Simulation summary

compound; symmetry; functional; magnetic moment per atom [μ_B/atom]
monoclinic Rb₂CuCl₆; C2/c; r2SCAN; 0.00
MnAlSi; P4/nmm; r2SCAN; 0.71
γ-K₂CO₃; -; r²SCANh; 0.00
Ca2CuZn2P3; P63/mmc; PBE; 0.00
trigonal Th₂AsON; P3m1; r²SCANh; 0.00
tetragonal K₃CrS₄; P-42₁c; r2SCAN; 0.12
tetragonal YOs₄B₄; P4₂/n; PBE; 0.00
tetragonal FeTi₂O₆; P4₂/mnm; r²SCAN+U; 0.00
tetragonal PaNi₂BC₂; I4mm; r2SCAN; 0.00
monoclinic TcO(SO₄)·H₂O; C2/m; r2SCAN; 0.00
monoclinic Mn₃CrS₃Cl₃; C2/m; PBE; 0.00
tetragonal MnCoRuP; P4/nmm; r2SCAN; 1.25